Simulation summary

formula; case; method; remark; result
clean Ir(111); "band of the Si-Cl stretch of Cl bonded to Ir and Si (mixed with the bend of IrH bonded to 9 Ir and Si; symmetric Ir-Si stretch of SiH bonded to Cl and two Ir; the lower in wavenumber of 2 such; one mode per cell) at the reacting site before the step SiH2Cl* → SiH2* + Cl* (earlier: SiH2Cl2 dissociates at its bond to Cl), cell area 1.0 nm²"; rev-vdW-DF2; one H had left the Si atom beforehand, which the equation doesn't show; average bond length for the stretching mode 2.148 Å
clean Ru(0001); band of the W-C stretch of C bonded to O and W (2 modes per cell) at the reacting site after the step W(CO)6 → W(CO)5* + CO*, cell area 1.0 nm²; PBEsol; "such values missed their lab check in r2SCAN+rVV10; the product may have lower forms"; intensity-weighted harmonic frequency ΣI_iω_i/ΣI_i 402 cm-1
B interstitial at the tetragonal-MoSi2(110)/Ti(0001) CSL interface; 1 solute per 0.71 nm², 4:9 surface unit cell match, twist angle 0.1°, Ti strain 2.8% and 2.5%; r²SCAN; "not checked against measurements; an idealized interface, with no sites tried inside the Ti; a lower, rearranged form isn't counted"; ground-state-site segregation energy from an interstitial site in bulk MoSi2 (negative if energetically favourable) -2.16 eV
aqueous [Ti(C2H3O3)(OH)(H2O)4]²⁺; "octahedral, singlet, ligand bound by 1 alcohol O, protonated at carboxyl O; ligand, in any protonation state: glycolate"; B3LYP-D4/C-PCM with no outer waters; -; highest harmonic vibrational frequency 3820 cm-1